DFT results

Q: What does scalar-relativistic MP2 give for the barium–lutetium neutral-atom pair in isolation (lowest-lying state found, measured from the free-atom dissociation limit) (remark: not checked against measurements; less sure, as one determinant describes the pair poorly)?
A: The V(r = 2 Å) is 6.949 eV and the V(r = 2.8 Å) is 0.542 eV.

Task: estimate the scalar-relativistic LDA result for the argon–scandium neutral-atom pair in isolation (lowest-lying state found, measured from the free-atom dissociation limit) (remark: not checked against measurements).
Answer: V(r = 3 Å) 0.000 eV, V(r = 3.25 Å) -0.027 eV and V(r = 3.5 Å) -0.042 eV

Task: estimate the scalar-relativistic MP2 result for the helium–iodine neutral-atom pair in isolation (lowest-lying state found, measured from the free-atom dissociation limit) (remark: not checked against measurements).
Answer: V(r = 0.1 Å) 7089.5 eV, V(r = 0.125 Å) 4904.7 eV, V(r = 0.15 Å) 3589.0 eV, V(r = 0.2 Å) 2148.6 eV, V(r = 0.25 Å) 1384.4 eV and V(r = 0.3 Å) 925.9 eV

Task: estimate the scalar-relativistic Hartree-Fock result for the molybdenum–barium neutral-atom pair in isolation (lowest-lying state found, measured from the free-atom dissociation limit) (remark: not checked against measurements).
Answer: V(r = 0.8 Å) 665.8 eV, V(r = 0.9 Å) 427.6 eV, V(r = 1 Å) 282.6 eV, V(r = 1.1 Å) 187.7 eV, V(r = 1.2 Å) 126.6 eV and V(r = 1.3 Å) 85.49 eV

Task: estimate the scalar-relativistic CCSD(T) result for the antimony–cesium neutral-atom pair in isolation (lowest-lying state found, measured from the free-atom dissociation limit) (remark: not checked against measurements).
Answer: V(r = 2.8 Å) 0.012 eV and V(r = 3 Å) -0.506 eV

Task: estimate the scalar-relativistic CCSD(T) result for the antimony–bismuth neutral-atom pair in isolation (lowest-lying state found, measured from the free-atom dissociation limit) (remark: not checked against measurements; lacks spin-orbit coupling, which matters here).
Answer: V(r = 2 Å) 3.027 eV, V(r = 2.2 Å) -0.771 eV and V(r = 2.4 Å) -2.230 eV

Q: What does scalar-relativistic ωB97M-V give for the rubidium–cesium neutral-atom pair in isolation (lowest-lying state found, measured from the free-atom dissociation limit) (remark: not checked against measurements)?
A: The V(r = 2.4 Å) is 3.345 eV, the V(r = 2.6 Å) is 1.784 eV, the V(r = 2.8 Å) is 0.912 eV, the V(r = 3 Å) is 0.398 eV, the V(r = 3.25 Å) is 0.000 eV and the V(r = 3.5 Å) is -0.260 eV.

Q: What does scalar-relativistic r2SCAN give for an isolated pair of neutral O and Tl atoms (lowest electronic state found, relative to the separate atoms) (remark: not checked against measurements; lacks spin-orbit coupling, which matters here)?
A: The V(r = 0.8 Å) is 195.7 eV, the V(r = 0.9 Å) is 119.8 eV, the V(r = 1 Å) is 73.85 eV, the V(r = 1.1 Å) is 44.65 eV, the V(r = 1.2 Å) is 25.92 eV and the V(r = 1.3 Å) is 14.04 eV.

Task: estimate the scalar-relativistic PBE0 result for the argon–ruthenium neutral-atom pair in isolation (lowest-lying state found, measured from the free-atom dissociation limit) (remark: not checked against measurements).
Answer: V(r = 1.2 Å) 47.90 eV, V(r = 1.3 Å) 31.82 eV, V(r = 1.4 Å) 21.34 eV, V(r = 1.5 Å) 14.38 eV, V(r = 1.6 Å) 9.550 eV and V(r = 1.8 Å) 4.209 eV

Task: estimate the scalar-relativistic r2SCAN result for an isolated pair of neutral Fe atoms (lowest electronic state found, relative to the separate atoms) (remark: not checked against measurements).
Answer: V(r = 2 Å) -1.598 eV

Q: What does scalar-relativistic ωB97M-V give for an isolated pair of neutral Cr and Kr atoms (lowest electronic state found, relative to the separate atoms) (remark: not checked against measurements)?
A: The V(r = 1.2 Å) is 54.08 eV, the V(r = 1.3 Å) is 36.37 eV, the V(r = 1.4 Å) is 24.69 eV, the V(r = 1.5 Å) is 16.81 eV, the V(r = 1.6 Å) is 11.46 eV and the V(r = 1.8 Å) is 5.327 eV.

Q: What does scalar-relativistic CCSD(T) give for the tin–gold neutral-atom pair in isolation (lowest-lying state found, measured from the free-atom dissociation limit) (remark: not checked against measurements)?
A: The V(r = 0.9 Å) is 514.2 eV, the V(r = 1 Å) is 327.4 eV, the V(r = 1.1 Å) is 211.8 eV, the V(r = 1.2 Å) is 138.2 eV, the V(r = 1.3 Å) is 88.82 eV and the V(r = 1.4 Å) is 56.87 eV.

Task: estimate the scalar-relativistic r2SCAN result for the fluorine–zinc neutral-atom pair in isolation (lowest-lying state found, measured from the free-atom dissociation limit) (remark: not checked against measurements).
Answer: V(r = 0.15 Å) 9157.7 eV, V(r = 0.2 Å) 5202.6 eV, V(r = 0.25 Å) 3276.5 eV, V(r = 0.3 Å) 2211.3 eV, V(r = 0.35 Å) 1491.4 eV and V(r = 0.4 Å) 1022.3 eV

Task: estimate the scalar-relativistic Hartree-Fock result for the zirconium–xenon neutral-atom pair in isolation (lowest-lying state found, measured from the free-atom dissociation limit) (remark: not checked against measurements).
Answer: V(r = 1.4 Å) 69.64 eV, V(r = 1.5 Å) 49.91 eV, V(r = 1.6 Å) 35.88 eV, V(r = 1.8 Å) 18.79 eV, V(r = 2 Å) 9.894 eV and V(r = 2.2 Å) 5.138 eV

Task: estimate the scalar-relativistic PBE0 result for an isolated pair of neutral S and Ta atoms (lowest electronic state found, relative to the separate atoms) (remark: not checked against measurements; lacks spin-orbit coupling, which matters here).
Answer: V(r = 0.9 Å) 197.5 eV, V(r = 1 Å) 123.9 eV, V(r = 1.1 Å) 78.48 eV, V(r = 1.2 Å) 49.68 eV, V(r = 1.3 Å) 31.00 eV and V(r = 1.4 Å) 17.64 eV

Task: estimate the scalar-relativistic r2SCAN result for the aluminum–chlorine neutral-atom pair in isolation (lowest-lying state found, measured from the free-atom dissociation limit) (remark: not checked against measurements).
Answer: V(r = 0.9 Å) 91.24 eV, V(r = 1 Å) 62.64 eV, V(r = 1.1 Å) 41.89 eV, V(r = 1.2 Å) 26.47 eV, V(r = 1.3 Å) 15.41 eV and V(r = 1.4 Å) 7.809 eV